Calculated properties

triclinic KBaZnFeO₄ (P1̄) by r²SCAN → largest atomic moment 3.57 μB, magnetisation 0.00 T, lead of parallel spins over the best other order -308 meV per magnetic atom
rhombohedral La₃Rh₂Sb₃ (R3̄m), (011̄5)-oriented surface by r²SCAN → surface energy 0.68 J/m²
tetragonal NdInVN₃ (P4/nmm) by r²SCAN → density 6.86 g/cm³
Co5SiB2 (I4/mcm), (213) surface by r²SCAN → surface energy 2.37 J/m²
CuMn3O4 (C2/m) by r²SCAN+U → lead of parallel spins over the best other order -20.8 meV per magnetic atom
Cs7Pb7O9(BO3) (R3) by r²SCAN+rVV10 → density 6.19 g/cm³, energy above competing phases 52 meV/atom, cohesive energy 4.03 eV/atom
trigonal Gd₂UO₆ (P3̄m1) by r²SCAN → shear modulus 76 GPa, Young's modulus 200 GPa
hexagonal YNb₃O₆ (P6̄2m) by AFQMC on cohesion (against r²SCAN) → correction by AFQMC to the cohesive energy 0.20 eV per atom
rhombohedral Ni₈Ga₇Ge (R3) by r²SCAN → density 8.74 g/cm³, energy above competing phases 1 meV/atom, cohesive energy 4.20 eV/atom, states at Fermi level 0.15 per eV per atom
Y7Ge (C2/m) by r²SCAN → energy of formation -0.26 eV per atom
TcRu3 (Pmma) by r²SCAN → volume 13.7 Å³ per atom
PdRu2O4 (Pmn21) by r²SCAN → calculated band gap 0.00 eV
hexagonal ZnMoN₂ (P6̄m2) by HSE → calculated least direct gap 2.43 eV
monoclinic LaMo₂O₆ (P2₁) by a test of r²SCAN+U's magnetic order (no splitting calculated) (remark: not an altermagnet) → mean altermagnetic splitting in HSE06 0.000 eV
monoclinic La₂Yb₂Te₅ (P2₁/m) by r²SCAN+rVV10 → energy of formation -1.83 eV per atom
Mn2Fe5 (P-1), (-221) surface by r²SCAN → surface energy 2.16 J/m²
tetragonal Al₂GeS (I4̄2d) by HSEsol → calculated band gap 1.66 eV
TaW2N5 (P3) by r²SCAN → net moment 0.00 μB per atom
Sr5VSb4 (P-6m2) by r²SCAN → energy of formation -0.84 eV per atom
monoclinic Hf₅Fe₂Cu (Cm) by r²SCAN → density 12.44 g/cm³, energy above competing phases 67 meV/atom, cohesive energy 5.72 eV/atom, states at Fermi level 0.63 per eV per atom
monoclinic BaFeSbSe₄ (P2₁/c) by r²SCAN → density 5.16 g/cm³, cohesive energy 3.70 eV/atom
hexagonal ScAgPb (P6₃/mmc) by r²SCAN → energy of formation -0.27 eV per atom
CdMn2UO6 (R3) by r²SCAN+U → density 7.12 g/cm³, energy above competing phases 28 meV/atom
MgSnSe (P3m1) by r²SCAN+rVV10 → density 4.23 g/cm³, energy above competing phases 65 meV/atom, cohesive energy 3.58 eV/atom, states at Fermi level 0.06 per eV per atom